{"formula": "CaYPt₂", "sg": "P4/mmm, #123", "xc": "HSEsol+SOC", "cell volume per atom [Å³/atom]": 20.6}
{"formula": "CdIn₄P₄Se", "sg": "R3m, #160", "xc": "DFT (PBEsol)", "hole effective mass (harmonic mean over directions) [m_e]": 0.118, "arithmetic mean of the Voigt and Reuss shear moduli [GPa]": 28.13, "Young's modulus E in the Hill approximation [GPa]": 73.53, "second-order elastic constant C11 [GPa]": 107.7, "second-order elastic constant C12 [GPa]": 43.87}
{"formula": "Ca2Y6Ga3Si", "sg": "I4mm", "xc": "DFT (PBEsol)", "B0 [GPa]": 44}
{"formula": "LuSc₃N₂O₃", "sg": "Cm, #8", "xc": "DFT (LDA)", "remark": "doubtful: it includes the strain energy of another functional's geometry", "formation energy [eV per atom]": -2.98}
{"formula": "Ni₂ScGe₂", "sg": "I4/mmm, #139", "xc": "DFT (r2SCAN)", "remark": "without LO-TO splitting", "ω_max(Γ) [1/cm]": 278}
{"formula": "Al6C3TeS2", "sg": "C2", "xc": "PET-OMat-S (machine-learned potential)", "B0 [GPa]": 99}
{"formula": "WTe₃Se₈", "sg": "R3̄m, #166", "xc": "SCAN+rVV10", "N(E) within ~0.4 eV of EF [states/eV per atom]": 0.356}
{"formula": "HfGeS", "sg": "P4/nmm", "xc": "DFT (PBEsol)", "highest Γ-point phonon frequency of the simulation cell [1/cm]": 315.2}
{"formula": "Mg₂Cd₂SSe₃", "sg": "P3m1, #156", "xc": "DD-r²SCANH", "theoretical band gap Eg [eV]": 2.94}
{"formula": "BaTa₂O₆", "sg": "P3̄1m, #162", "case": "under biaxial strain of -1.5% in the (112̄0) plane", "measured": "unstrained BaTa2O6 (orthorhombic): band gap 4.1 eV", "xc": "hybrid DFT (HSE06)", "theoretical band gap Eg [eV]": 5.90}
{"formula": "Ni₂CuAl₃", "sg": "Cmmm, #65", "case": "10 GPa", "xc": "hybrid DFT (HSE06)", "N(E) within ~0.2 eV of EF [states/eV per atom]": 0.201}
{"formula": "Zr3RhAl3Ge2", "sg": "P-62m", "xc": "DFT (r2SCAN)", "formation energy [eV per atom]": -0.81}
{"formula": "MgZn₂Cl₆", "sg": "C2/m, #12", "xc": "rVV10", "formation energy [eV per atom]": -1.53}
{"formula": "Mg₃ZnO₄", "sg": "Pmmm, #47", "case": "under biaxial strain of -1.2% in the (001) plane", "xc": "DFT (PBEsol)", "total energy per atom referenced to zero strain [meV/atom]": 3.301, "mean in-plane stress σ∥ (positive = tensile) [GPa]": -4.559}
{"formula": "MgYScAl", "sg": "F4̄3m, #216", "xc": "DFT (LDA)", "N(E) within ~0.2 eV of EF [states/eV per atom]": 0.625, "average Fermi velocity [10⁵ m/s]": 3.110, "arithmetic mean of the Voigt and Reuss shear moduli [GPa]": 41.30, "Young's modulus E in the Hill approximation [GPa]": 102.6, "second-order elastic constant C11 [GPa]": 90.76, "second-order elastic constant C12 [GPa]": 54.27}
{"formula": "Pt3Cd", "sg": "Pm-3m", "xc": "rev-vdW-DF2", "N(E) within ~0.2 eV of EF [states/eV per atom]": 1.021}
{"formula": "Mg₂Zn₃S₅", "sg": "Imm2, #44", "xc": "hybrid DFT (HSE06)", "theoretical band gap Eg [eV]": 3.71}
{"formula": "KAuO₂", "sg": "Cmcm, #63", "case": "under biaxial strain of +0.75% in the (001) plane", "xc": "hybrid DFT (HSE06)", "theoretical smallest direct gap [eV]": 3.738}
{"formula": "HfTe₂", "sg": "P6₃mc, #186", "case": "same cell size and shape as TiTe₂", "xc": "DFT (r2SCAN)", "theoretical band gap Eg [eV]": 0.00}
{"formula": "LiCd₂GaS₄", "sg": "I4̄2m, #121", "xc": "DFT (PBEsol)", "B0 [GPa]": 52}
{"formula": "Nb₂Ni₃Co", "sg": "R3̄m, #166", "xc": "DFT (r2SCAN)", "formation energy [eV per atom]": -0.12}
{"formula": "InGa2P3", "sg": "Cmc21", "case": "+1.2% biaxial strain in the (100) plane", "xc": "DFT (r2SCAN)", "total energy per atom referenced to zero strain [meV/atom]": 3.401, "mean in-plane stress σ∥ (positive = tensile) [GPa]": 2.043}
{"formula": "Nb₂Co₃Ni₃", "sg": "C222, #21", "xc": "MACE-MPA-0 (machine-learned potential)", "cell volume per atom [Å³/atom]": 12.5}
{"formula": "SrNi₂B₂N", "sg": "I4/mmm, #139", "xc": "SevenNet-0 (machine-learned potential)", "formation energy [eV per atom]": -0.58}